Computed values

Task: estimate the r2SCAN result for Au2S (Pn-3m, #224) ((001) plane strained biaxially by +2%).
Answer: ΔE vs. the undeformed cell 1.269 meV per atom and average of the two in-plane principal stresses (tension taken as positive) 0.436 GPa

Q: What does r2SCAN give for KYTe2 (R-3m, #166)?
A: The calculated bandgap is 1.56 eV.